Calculated properties

Crystal  Symmetry  Functional  Remark  ΔEf [eV/atom]
HfInSeS  R3m  SevenNet-0 (machine-learned potential)  -  -1.08
Ru4As6BiP  No. 8  LAK  doubtful: it includes the strain energy of another functional's geometry  -0.28
LiAg  R-3m  hybrid DFT (HSE06)  doubtful: it includes the strain energy of another functional's geometry  -0.13
Mg3NbN3  Cmcm  DFT (r2SCAN)  -  -0.92
ordered PbSe0.5Te0.5  No. 129  DFT (r2SCAN)  -  -0.57
Ba4SrN2S2  No. 12  SevenNet-0+D3(BJ) (machine-learned potential)  -  -1.22
Rb4AuICl2  No. 10  DFT-LDA  doubtful: it includes the strain energy of another functional's geometry  -1.47
Co2AgSi2  No. 127  DFT-LDA  doubtful: it includes the strain energy of another functional's geometry  -0.42
TaTi3C2N2  P3m1  DFT (PBEsol)  -  -0.99
MnHfBr6  No. 148  hybrid DFT (HSE06)  -  -1.46
MgCuAgSiSe4  I-4  PBEsol+D3(BJ)-ATM  -  -0.44
MgTaIr2  No. 47  DFT (PBEsol)  -  -0.52